Formula; Symmetry; System; Functional; Remark; Result
reaction Co(iPr-amd)2* → Co(iPr-amd)* + iPr-amd* on Si-terminated CoSi2(111); -; iPr-amd: N,N'-diisopropylacetamidinate; harmonic transition-state theory on RPBE//rev-vdW-DF2; "may be bound too weakly, as this method favours another spin; the barrier may be far too high, as the path may not begin at the reactant's lowest pose; DFT didn't follow the whole path; the reactant is unbound in this method, so this means little"; "log10 of the forward rate constant in s⁻¹ (200 °C) 7.6; log10 of the forward rate constant in s⁻¹ (300 °C) 8.7; log10 of the forward rate constant in s⁻¹ (400 °C) 9.5"
electron ionization of gaseous BCl2(PH3) with neutral loss of BCl2 to leave PH3⁺ and 2 free electrons; -; -; r²SCAN-D4//ωB97X-D3(BJ); not checked against measurements; thermochemical threshold energy at 0 K 10.61 eV
cubic Y2O3; Ia-3, no. 206; Zn in an interstitial position; G0W0@r²SCAN + r²SCAN relaxation energies; "a lower state may be missing; the guest may have taken a host atom's site; a charge may not be stable; the host's gap may be too narrow; not converged with the cell's size; not checked against measurements"; transition level above valence band (-1/-2) 5.29 eV
clean W(110); -; "reaction SiH2(NEt2)2 → SiH(NEt2)2* + H* (SiH2(NEt2)2 = bis(diethylamino)silane) at a full inhibitor layer of aniline (bound by aniline → C6H6N* + ½ H2; 2.0 per nm²), 1.48 nm² cell"; optB88-vdW//r²SCAN+rVV10; not checked against measurements; reaction energy (from the separated reactants to the adsorbed products) -2.17 eV
(2×1) Si(100) with Cl on every dimer atom, one each; -; "etch step (*Si)SiCl3 + Cl(g) → *Si• + SiCl4(g) (Cl• breaking the last Si-Si back bond; once the site has reacted with 2 Cl2), 1.18 nm² cell"; rev-vdW-DF2//r²SCAN+rVV10; "not checked against measurements; includes the strain of a crowded layer; its electronic state is in doubt; without the halogen atom's spin-orbit coupling"; reaction energy (from the separated reactants to the adsorbed products, before desorption) -4.58 eV
amorphous SiO2 with 4.1 OH/nm²; -; "reaction Ru(tmm)(CO)3 → Ru(tmm)(CO)2* + CO (Ru(tmm)(CO)3 = tricarbonyl(trimethylenemethane)ruthenium) at a full inhibitor layer of methanesulfonic acid (bound by MeSO3H + OH* → CH3SO3* + H2O; 3.4 per nm²), less one molecule per cell,, 1.45 nm² cell, gas at 10 Pa"; transition-state theory on optB88-vdW//r²SCAN+rVV10; "not checked against measurements; a product has no bond to the surface, and might desorb; one patch of a glass that a learned potential made; the slab has a lower form; with estimated vibrations"; "log10 of the reverse rate constant in s⁻¹ (250 °C) 11.5; Arrhenius activation energy of desorption of the gaseous product (250 °C) 0.36 eV; log10 of the rate constant of desorption of the gaseous product in s⁻¹ (250 °C) 11.6"
gas-phase dissociation MoCl5(NHMe2) → MoCl4(NHMe2) + Cl; -; -; r²SCAN-D4//ωB97X-D3(BJ); not checked against measurements; bond dissociation energy at 0 K 2.05 eV
InAs; F-43m, no. 216; O_As at the (111) intrinsic stacking fault, charge +1, relative to its site in the bulk on the polar fault's lower-energy side; HSE06 on r²SCAN geometries (VASP); "not checked against measurements; uncertain by about 0.005 eV from the potential step across the fault"; "site energy (0.4 Å from the fault's middle towards the anion face, in hexagonal stacking) -0.011 eV; site energy (3.1 Å from the fault's middle towards the cation face, in hexagonal stacking) -0.025 eV"